Simulation summary

formula  space group  functional  d_min(Se–first shell) [Å]  longest Se–X distance (X = first-shell neighbor) [Å]
C₅RuSe₅  C2/c  r2SCAN+rVV10  1.676  1.691
Ti2ZrMoSe8  C2/m  r2SCAN+rVV10  2.541  2.660
In3GaTe3Se  Cm  r2SCAN  2.894  3.000
Y7In2Se3  C2/m  r2SCAN  2.807  2.919